Computed values

Within r²SCAN+rVV10 on rev-vdW-DF2 geometries, an ordered monolayer of the silanetriol C7H10O3Si (O-H* + R-Si(OH)3 → O-Si(OH)2R* + H2O, R = benzyl) on SiO2(101) (α-cristobalite, 4.9 single Si-OH/nm²) (remark: not checked against measurements; the silanes aren't cross-linked; a small difference, which magnifies errors) is found to have a ΔE_rxn per additional molecule for a coverage change from 2.45 to 4.90 nm⁻² (exothermic if negative) of -0.8 eV.
One CO molecule in amorphous carbon-doped silicon oxide (SiCOH) with a methyl/Si molar ratio of unity (represented by Si22C22O33H66) (at one cell's lowest site, centred 2.31 Å from the nearest atom of the undisturbed glass, closest contact O to H 2.62 Å) was studied in PBE0-D3(BJ) on r²SCAN+rVV10 geometries (remark: not checked against measurements; the glass is a bond-switching model), where its energy of solution from the gas phase (negative if energetically favourable) equals -0.22 eV.
The reaction SiH4(g) + H* → SiH3* + H2(g) (exchange with a surface group; the two bonds swap partners) at a surface Ge atom next to Si on H-terminated Si(001)-(2×1) (2.36 nm² cell) was studied in transition-state theory on HSE06-D3(BJ)//r²SCAN+rVV10 (remark: not checked against measurements), where its base-10 logarithm of the per-site rate (s⁻¹, per free site) of barrier crossing from the gas at 1 Torr and 400 °C equals -12.0, its base-10 logarithm of the per-site rate (s⁻¹, per free site) of barrier crossing from the gas at 1 Torr and 600 °C equals -8.3, its base-10 logarithm of the per-site rate (s⁻¹, per free site) of barrier crossing from the gas at 1 Torr and 800 °C equals -6.0, its base-10 logarithm of the per-site rate (s⁻¹, per free site) of barrier crossing from the gas at 1 Torr and 1000 °C equals -4.4, its log10 of the rate coefficient in s⁻¹ for crossing the barrier out of the adsorbed state at 400 °C equals -5.0 and its log10 of the rate coefficient in s⁻¹ for crossing the barrier out of the adsorbed state at 600 °C equals -1.1.
Within transition-state theory on r²SCAN+rVV10, the ligand transfer F* + TiCl4 → Cl* + TiFCl3, which hands Cl to a top Al atom (originally bonded to 4 F and 2 O) on AlOF in the amorphous phase (1.39 nm² cell) (remark: this method missed its lab check on barriers; a higher saddle may lie on the way; a lower path may exist; one site of one small amorphous model; the barrier may be largely the molecule's release from another site; the products lie above the transition state; the starting site has a lower form) is found to have a log10 of the rate per empty site in s⁻¹ for gas-phase reactant at 1 Torr crossing the barrier at 350 °C of -1.7, a log10 of the unimolecular rate constant in s⁻¹ at 150 °C, adsorbed state to transition state of -7.2, a log10 of the unimolecular rate constant in s⁻¹ at 250 °C, adsorbed state to transition state of -3.5 and a log10 of the unimolecular rate constant in s⁻¹ at 350 °C, adsorbed state to transition state of -1.1.